hydrogenated a-SiCN containing 21 atom % H (Si₄₆N₃₂C₂₆H₂₈ supercell), reaction Si-H + H2 → Si-H + H2 of one molecule with one Si-H bond, at one 1.49 Å bond picked as typical, with the attacked Si bonded to 1 H, 2 N and 1 C, and the leaving H to 1 Si | transition-state theory on r²SCAN+rVV10 (remark: not checked against measurements; the glass is a bond-switching model; other bonds change too; this glass's gap and easiest reactions may be those of defects; no tunnelling or back reaction) | base-10 logarithm of the unimolecular rate constant in s⁻¹ for reaction of the pre-reactive complex at 400 °C: -10.3 | common logarithm of the rate per bond in s⁻¹ at sorption equilibrium with 1 bar of gas at 400 °C: -12.2 | base-10 logarithm of the unimolecular rate constant in s⁻¹ for reaction of the pre-reactive complex at 900 °C: -2.0 | common logarithm of the rate per bond in s⁻¹ at sorption equilibrium with 1 bar of gas at 900 °C: -4.0
F in-diffusion at the Mo/Si-terminated tetragonal MoSi₂(110) surface, the most weakly bound atom of an adsorbed layer of 5.6 F atoms/nm² (3 per cell), with the others left on the surface, from its most stable site on the surface to that 2.15 to 4.3 Å deep | r²SCAN+rVV10 + harmonic transition-state theory on rescaled rev-vdW-DF2 geometries and vibrations (remark: not checked against measurements; a lower route may have been missed; rough, as the saddle is mainly a motion of other atoms; the saddle leads to a state with a displaced host atom) | log₁₀[k(200 °C)/s⁻¹]: -45.4 | log₁₀[k(300 °C)/s⁻¹]: -35.4 | log₁₀[k(400 °C)/s⁻¹]: -28.3
near-surface N out-diffusion in Rh(100), the most weakly bound atom of an adsorbed layer of 10.4 N atoms/nm² (6 per cell), with the others left on the surface, from its most stable site up to 2.15 Å deep to that on the surface | r²SCAN+rVV10 + harmonic transition-state theory on rescaled rev-vdW-DF2 geometries and vibrations (remark: not checked against measurements; a whole plane shifted sideways, so it may depend on the slab's size; metastable, as a structure with one of the layer's atoms under the surface lies lower; a lower route may have been missed) | log₁₀[k(200 °C)/s⁻¹]: 8.2 | log₁₀[k(300 °C)/s⁻¹]: 9.0 | log₁₀[k(400 °C)/s⁻¹]: 9.7
amorphous Si₄₀C₄₄H₆₀ (SiC:H, [H] = 42 at.%), reaction Si-Si + HBr → Si-Br + H-Si of one molecule with one Si-Si bond, at one 2.39 Å bond picked as typical, with the attacked Si bonded to 1 H, 2 C and 1 Si, and the leaving Si to 2 C and 2 Si at angles of 95°, 115° and 130° to the bond | transition-state theory on r²SCAN+rVV10 (remark: not checked against measurements; the glass is a bond-switching model; may be several orders of magnitude too high; the highest of 2 saddles; no tunnelling or back reaction) | base-10 logarithm of the unimolecular rate constant in s⁻¹ for reaction of the pre-reactive complex at 25 °C: -17.3 | common logarithm of the rate per bond in s⁻¹ at sorption equilibrium with 1 bar of gas at 25 °C: -34.8
amorphous ZnSnO₃ network, reaction Zn-O + NH3 → Zn-NH2 + H-O of one molecule with one Zn-O bond, at one 1.96 Å bond picked for a low product, with the attacked Zn bonded to 4 O, and the leaving O to 3 Zn and 1 Sn at angles of 98°, 109° and 148° to the bond | transition-state theory on r²SCAN+rVV10 (remark: not checked against measurements; a learned potential made the glass; other bonds change too; may be several orders of magnitude too high; the search is unsure in glasses with a metal; includes the molecule's move from another atom, where it may react more easily; the attacked bond doesn't fully break; no tunnelling or back reaction) | base-10 logarithm of the unimolecular rate constant in s⁻¹ for reaction of the pre-reactive complex at 25 °C: -4.5
near-surface O out-diffusion in W(100), 1.2 O atoms/nm², from its most stable site up to 2.15 Å deep to that on the surface | r²SCAN+rVV10 + harmonic transition-state theory on rescaled rev-vdW-DF2 geometries and vibrations (remark: the same calculation in rev-vdW-DF2 missed its lab check) | log₁₀[k(200 °C)/s⁻¹]: 4.9 | log₁₀[k(300 °C)/s⁻¹]: 6.2 | log₁₀[k(400 °C)/s⁻¹]: 7.1
amorphous CaMgSi₂O₆ network, reaction Mg-O + NH3 → Mg-NH2 + H-O of one molecule with one Mg-O bond, at one 1.99 Å bond picked as typical, with the attacked Mg bonded to 5 O, and the leaving O to 1 Si, 1 Mg and 1 Ca at angles of 101° and 114° to the bond | transition-state theory on r²SCAN+rVV10 (remark: not checked against measurements; a learned potential made the glass; other bonds change too; may be several orders of magnitude too high; the search is unsure in glasses with a metal; includes the molecule's move from another atom, where it may react more easily; the product is barely a minimum; no tunnelling or back reaction) | base-10 logarithm of the unimolecular rate constant in s⁻¹ for reaction of the pre-reactive complex at 25 °C: -19.9
migration of atomic fluorine out toward the Al-terminated (001) face of θ-phase CuAl₂, the most weakly bound atom of an adsorbed layer of 5.5 F atoms/nm² (4 per cell), with the others left on the surface, from its most stable site up to 2.15 Å deep to that on the surface | rev-vdW-DF2 + harmonic transition-state theory (remark: not checked against measurements; the saddle leads to a state with another adatom moved) | log₁₀[k(200 °C)/s⁻¹]: 6.6 | log₁₀[k(300 °C)/s⁻¹]: 7.8 | log₁₀[k(400 °C)/s⁻¹]: 8.6
inward hopping of F atoms at the Ti₅Si₃(0001) surface with Si/Ti termination, 2.1 F atoms/nm², from its most stable site up to 2.15 Å deep to that 2.15 to 4.3 Å deep | r²SCAN+rVV10 + harmonic transition-state theory on rescaled rev-vdW-DF2 geometries and vibrations (remark: not checked against measurements; the slab may have a lower magnetic state; not fully relaxed) | log₁₀[k(200 °C)/s⁻¹]: -6.5 | log₁₀[k(300 °C)/s⁻¹]: -3.2 | log₁₀[k(400 °C)/s⁻¹]: -0.8
O out-diffusion at the Si/Ti-terminated TiSi(210) surface, axes b < c < a, 1.0 O atoms/nm², from its most stable site up to 2.15 Å deep to that on the surface | BEEF-vdW + harmonic transition-state theory on rescaled rev-vdW-DF2 geometries and vibrations (remark: not checked against measurements; a host atom moved far off its site) | log₁₀[k(200 °C)/s⁻¹]: 7.0 | log₁₀[k(300 °C)/s⁻¹]: 8.0 | log₁₀[k(400 °C)/s⁻¹]: 8.7
inward transport of atomic boron at the NiSi₂ (111) facet terminated by silicon, 2.0 B atoms/nm², from its most stable site on the surface to that up to 2.58 Å deep | RPBE + harmonic transition-state theory on rescaled rev-vdW-DF2 geometries and vibrations (remark: not checked against measurements; a lower route may have been missed; rough, as the saddle is mainly a motion of other atoms; the saddle leads to a state with a displaced host atom) | log₁₀[k(200 °C)/s⁻¹]: 5.4 | log₁₀[k(300 °C)/s⁻¹]: 6.7 | log₁₀[k(400 °C)/s⁻¹]: 7.6
amorphous GeSe₂ network, reaction Ge-Se + H2O → Ge-OH + H-Se of one molecule with one Ge-Se bond, at one 2.4 Å bond picked as typical, with the attacked Ge bonded to 4 Se, and the leaving Se to 2 Ge at an angle of 101° to the bond | transition-state theory on r²SCAN+rVV10 (remark: not checked against measurements; a learned potential made the glass; may be several orders of magnitude too high; the highest of 2 saddles; no tunnelling or back reaction) | base-10 logarithm of the unimolecular rate constant in s⁻¹ for reaction of the pre-reactive complex at 25 °C: -12.3 | common logarithm of the rate per bond in s⁻¹ at sorption equilibrium with 1 bar of gas at 25 °C: -12.7
near-surface diffusion of atomic P into the Pt(111) slab, 2.1 P atoms/nm², from its most stable site on the surface to that up to 2.15 Å deep | BEEF-vdW + harmonic transition-state theory on rescaled rev-vdW-DF2 geometries and vibrations (remark: not checked against measurements; the highest saddle may be that of a move along the surface) | log₁₀[k(200 °C)/s⁻¹]: -1.7 | log₁₀[k(300 °C)/s⁻¹]: 0.8 | log₁₀[k(400 °C)/s⁻¹]: 2.6
inward transport of atomic nitrogen at the Al₃Ta (110) facet terminated by aluminum, the most weakly bound atom of an adsorbed layer of 4.3 N atoms/nm² (3 per cell), with the others left on the surface, from its most stable site on the surface to that up to 2.15 Å deep | r²SCAN+rVV10 + harmonic transition-state theory on rescaled rev-vdW-DF2 geometries and vibrations (remark: not checked against measurements) | log₁₀[k(200 °C)/s⁻¹]: -0.2 | log₁₀[k(300 °C)/s⁻¹]: 2.2 | log₁₀[k(400 °C)/s⁻¹]: 3.8
O diffusion toward the surface at the Si-terminated (021) face of C49-phase TiSi₂, axes a < c < b, 1.2 O atoms/nm², from its most stable site up to 2.37 Å deep to that on the surface | BEEF-vdW + harmonic transition-state theory on rescaled rev-vdW-DF2 geometries and vibrations (remark: not checked against measurements; the real surface would probably be partly covered by its own adatoms; metastable, as a structure with a displaced host atom lies lower; the saddle leads to a state with a displaced host atom) | log₁₀[k(200 °C)/s⁻¹]: 9.6 | log₁₀[k(300 °C)/s⁻¹]: 10.2 | log₁₀[k(400 °C)/s⁻¹]: 10.6
organosilicate glass (SiCOH) with CH2 as a quarter of its bridges (modelled as Si32C16O48H32), reaction Si-O + H2S → Si-SH + H-O of one molecule with one Si-O bond, at one 1.62 Å bond picked as typical, with the attacked Si bonded to 4 O, and the leaving O to 2 Si at an angle of 136° to the bond | transition-state theory on r²SCAN+rVV10 (remark: not checked against measurements; the glass is a bond-switching model; may be several orders of magnitude too high; leaves out any barrier to the bond's final parting; no tunnelling or back reaction) | base-10 logarithm of the unimolecular rate constant in s⁻¹ for reaction of the pre-reactive complex at 25 °C: -19.8 | common logarithm of the rate per bond in s⁻¹ at sorption equilibrium with 1 bar of gas at 25 °C: -35.5